formula & symmetry & system & functional & remark & result \\
\hline
the transition state of the gas-phase reaction CH3CH2OH + cyclo[CH2SiH2CH2SiH2] → CH3CH2OSiH2CH2SiH2CH3 & - & singlet path; second reactant: a molecular model of a carbosilane ring of two Si; surface modeled: a low-k organosilicate & ωB97X-D3(BJ) & - & H-O distance (breaking bond) 1.06 Å; H-O Mayer bond order (breaking bond) 0.66; Si-C distance (breaking bond) 2.27 Å; Si-C Mayer bond order (breaking bond) 0.62; H-C distance (forming bond) 1.65 Å; H-C Mayer bond order (forming bond) 0.27 \\
gaseous Co(allyl)(CO)2 & - & name: (allyl)dicarbonylcobalt & B2GP-PLYP-D3(BJ)//ωB97X-D3(BJ) & not checked against measurements; the double hybrid and the other functionals disagree; spin-contaminated & vertical ionization energy 7.96 eV; adiabatic ionization energy 8.01 eV; adiabatic electron affinity -0.60 eV \\
the gas-phase dissociative ionization e⁻ + Rh(NO) → Rh⁺ + NO + 2 e⁻ & - & - & CCSD(T)//ωB97X-D3(BJ) & not checked against measurements; a large triples correction; an atom's spin-orbit lowering may be too small & thermochemical threshold energy at 0 K 10.23 eV \\
Ru(0001) with adsorbed CH$_2$ and no other surface species or termination layer & - & 0.99 intact molecules per nm² & vdW-DF2 & the same calculation in r2SCAN+rVV10 missed its lab check & adsorption energy (negative if bound) -3.83 eV \\
amorphous Si4O5N2 & - & reaction Si-O + HF → Si-F + H-O of one molecule with one Si-O bond, at one 1.65 Å bond picked for a low product, with the attacked Si bonded to 2 O and 2 N, and the leaving O to 2 Si at an angle of 91° to the bond & r²SCAN+rVV10 & this method missed its lab check on reaction energies; a learned potential made the glass; the attacked bond doesn't fully break & free energy of reaction (each gas at 1 bar, 25 °C) -1.07 eV; free energy of reaction (each gas at 1 bar, 400 °C) -0.50 eV; free energy of reaction (each gas at 1 bar, 900 °C) 0.24 eV \\
SiI$_3$* on Co/Si-terminated CoSi(100) precovered with 7.7 O*/nm² & - & surface cell area 1.17 nm² & r²SCAN+rVV10//rev-vdW-DF2 & the same calculation in rev-vdW-DF2 missed its lab check on clean surfaces; the surface itself rearranges; the layer rearranges into a lower form than its reference; the layer has a lower arrangement that the search missed; the slab's lower magnetic state isn't used & formation energy (against HI(g), SiH4(g) and H2(g)) -4.82 eV \\
reactant-side complex (HfI$_4$ + HOSiH$_2$OSiH$_2$OH → Hf(OSiH$_2$OSiH$_2$OH)I$_3$ + HI, gas phase) & - & singlet; path: proton relay through the neighboring OH; second reactant: a molecular model of a pair of neighbouring silanols; surface modeled: silica & PW6B95-D3(BJ)//ωB97X-D3(BJ) & not checked against measurements & enthalpy at 298 K relative to the separated reactants -119.7 kJ/mol \\
amorphous Ga-Zn oxide (Ga:Zn = 1:5) & - & Zn atom (neighbours O at 1.89, 1.98, 1.99 and 2.14 Å; H at 1.71 Å; nearest metal Zn at 2.77 Å; 1.71 Å from the defect) at interstitial H (charge 0; as H on metal; nearest metals Zn at 1.7 Å, Zn at 1.7 Å, Zn at 2.4 Å, Ga at 3.0 Å and Ga at 3.3 Å) & LAK on r²SCAN geometries & a learned potential made the glass; the isotropic part lacks core polarization; this form is never the stable one in HSE06 & isotropic ⁶⁷Zn hyperfine coupling -46.4 MHz; principal ⁶⁷Zn hyperfine value (smallest in size) -22.9 MHz; principal ⁶⁷Zn hyperfine value (middle in size) -54.6 MHz; principal ⁶⁷Zn hyperfine value (largest in size) -61.8 MHz \\
indium gallium zinc oxide & P2/m & Al$_{\mathrm{Ga}}$-Li$_{\mathrm{Zn}}$ associate, Ga and Zn ordered in rows, charge -1, atom: O with 1 Ga at 1.85 Å, 1 Zn at 1.95 Å, 1 Al at 1.98 Å and 1 Li at 1.99 Å, 2.0 Å from the defect & r2SCAN meta-GGA & - & Bader charge of O (ground state) -1.41 e; change in the Bader charge of O (from the perfect crystal) -0.11 e \\
alpha-Al2O3 & R-3c & Cl on O's site next to interstitial H, in its lowest form at each charge & DD-r²SCAN & not checked against measurements & relaxation volume (charge +2, Fermi level at the valence band top) 16.3 Å³; relaxation volume (charge +2, Fermi level at the conduction band bottom) 32.4 Å³; slope of the formation energy with tensile biaxial strain in the (001) plane (charge +2, Fermi level at the valence band top) -181 meV/%; slope of the formation energy with tensile strain under uniaxial stress along [100] (charge +2, Fermi level at the valence band top, minimum over orientations) -105 meV/%; slope of the formation energy with tensile strain under uniaxial stress along [100] (charge +2, Fermi level at the valence band top, maximum over orientations) -41 meV/% \\
elemental silicon & - & Zn$_{\mathrm{Si}}$-Zn$_{\mathrm{Si}}$ associate, charge +1, spin 1/2, about C2h symmetry, nucleus: Si with 4 Si at 2.35 to 2.36 Å, 3.79 Å from the atom with the most spin, mean of 4 alike & PBEsol on HSE06 geometries & probably depends on the cell's size; sensitive to the k-mesh; the isotropic part lacks core polarization & isotropic ²⁹Si hyperfine coupling a -3.69 MHz; axial ²⁹Si hyperfine coupling b (A∥ = a + 2b) -2.46 MHz \\
SiO$_2$ (amorphous, 4.1 surface OH per nm²) & - & Si atom (in a molecule with no bond to the surface; bonded to O and 3 C) of intact adsorbed SiMe3(OEt), adsorbate coverage of 0.69 per nm² & PBEsol ΔSCF on r²SCAN+rVV10 geometries & not checked against measurements; one small patch, and a learned potential made the glass; the surface is metastable, as it has a lower form & core-level Si 2p3/2 binding-energy shift (relative to Si bonded to O and 3 C in gaseous SiMe3(OEt)) -0.19 eV \\
two-atom system of uncharged Mg and K in free space & - & lowest electronic state found, relative to the separated-atom limit & scalar-relativistic MP2 & not checked against measurements & interaction energy (0.9 Å apart) 101.9 eV; interaction energy (1 Å apart) 73.26 eV; interaction energy (1.1 Å apart) 51.89 eV; interaction energy (1.2 Å apart) 36.40 eV; interaction energy (1.3 Å apart) 25.63 eV; interaction energy (1.4 Å apart) 18.31 eV \\
gas-phase reaction Ru(chd)(CO)2 + SiH3OH → RuH(OSiH3)(chd)(CO)2 & - & second reactant: a molecular model of a lone silanol, in its smallest model; surface modeled: silica; chd: 1,3-cyclohexadiene & transition-state theory with Eckart tunneling on ωB97M-V//ωB97X-D3(BJ) & not checked against measurements & log10 of the rate constant in cm³ molecule⁻¹ s⁻¹ (100 °C, high-pressure limit) -25.5; log10 of the rate constant in cm³ molecule⁻¹ s⁻¹ (200 °C, high-pressure limit) -23.4; log10 of the rate constant in cm³ molecule⁻¹ s⁻¹ (300 °C, high-pressure limit) -22.0; log10 of the rate constant in cm³ molecule⁻¹ s⁻¹ (400 °C, high-pressure limit) -21.0 \\
wurtzite-type AlN containing Si at 12.5% of cation sites and charge-balancing cation vacancies at 4.17% of cation sites & - & zero stress, single Al$_{40}$Si$_6$N$_{48}$ SQS, monodomain state & r2SCAN meta-GGA & not checked against measurements & elastic constant C11 388 GPa; elastic constant C12 129 GPa; elastic constant C13 99 GPa; elastic constant C33 362 GPa; elastic constant C44 117 GPa \\
B-doped 3C-SiC (F-43m) with 3.7% of the C sites substituted (1.8×10²¹ cm⁻³) & - & neutral dopants in a periodic supercell, undoped r2SCAN lattice parameters, without SOC & TASK on r²SCAN geometries & not checked against measurements; its carriers are neither clearly free nor bound & magnetic moment per dopant 0.85 μB; magnetic moment on B 0.16 μB; magnetic moment on B's neighbors 0.09 μB \\
gas-phase dissociative ionization e⁻ + SiCl2(OMe) → SiCl(OMe)⁺ + Cl + 2 e⁻ & - & - & r²SCAN-D4//ωB97X-D3(BJ) & not checked against measurements & thermochemical threshold energy at 0 K 11.84 eV \\
cadmoselite (cadmium(II) selenide) & - & Na$_{\mathrm{Cd}}$ & HSE06 hybrid DFT & not checked against measurements & lowest stable charge -1 e \\
diffusion of the interstitial H along the Σ3 (111)[1-10] symmetric tilt grain boundary in CsCl-type IrAl & - & - & RPBE & not checked against measurements & segregation energy from the same defect in bulk IrAl (negative if bound) -1.42 eV \\
SiCl$_4$ on the rutile GeO$_2$ (110) surface, bare & - & coverage 0.93 per nm², reacted: split into SiCl3 (on O) and Cl (on Ge), 1 Si-Cl bond opened & HSE06-D3//r²SCAN+rVV10 & not checked against measurements; depends on the slab's thickness; other products may be lower & reactive adsorption energy from the gas (negative if exothermic) -2.08 eV \\
Nb(110) with 3.3 Cl per nm² on its terrace & - & etch step *NbO + *Cl → NbOCl(g) (the Nb is an adatom, and takes Cl from the terrace), 1.23 nm² cell & RPBE//r²SCAN+rVV10 & not checked against measurements; its electronic state is in doubt; the open-shell product is less sure & reaction energy (to the separated products) 3.94 eV \\
clean (100) surface of MgO & - & surface O atom (bonded to 5 Mg, and to Si of the adsorbate; 0.1 Å above the adsorbate-free surface's top heavy atom) beside intact adsorbed trisilylamine, adsorbate coverage of 0.71 per nm² & r²SCAN on r²SCAN+rVV10 geometries & at best metastable, as a reacted form is lower & Bader charge of O (ground state) -1.69 e; Bader charge of O (with the core hole, counting its charge) -0.98 e \\
interstitial H in amorphous Ga-Zn oxide (Ga:Zn = 5:1) & - & 174-atom sample no. 6, Fermi level at the conduction band minimum, against ½H2 & HISS & a learned potential made the glass; not checked against measurements & formation energy at the most stable site (charge +1) -0.63 eV; formation energy at the most stable site (charge -1, counting only the hydride at -1) -0.15 eV \\
Rh2B & Pnma & axes b < a < c & r2SCAN meta-GGA & - & lattice constant a 5.285 Å; lattice constant b 3.817 Å; lattice constant c 6.824 Å \\